Task: estimate the DFT-r2SCAN result for Pa2SiO7 (I222, no. 23).
Answer: volume per atom 14.5 A^3/atom